* PdIn6Bi2 in P-62m: r²SCAN+rVV10 mean energy of the filled bismuth 6s states measured from the Fermi level -10.76 eV, Bi 6p orbital occupancy per atom 3.1, mean energy of the filled bismuth 6p states measured from the Fermi level -3.00 eV